DFT results

We ran r2SCAN meta-GGA on La4YN4 (No. 12) and found that its number of 5d electrons per lanthanum atom in filled states is 1.7, its occupied La 5d band center relative to the Fermi level is -2.49 eV, its number of 4f electrons per lanthanum atom in filled states is 0.2, its occupied La 4f band center relative to the Fermi level is -2.45 eV, its number of 4d electrons per yttrium atom in filled states is 1.4 and its occupied Y 4d band center relative to the Fermi level is -2.74 eV.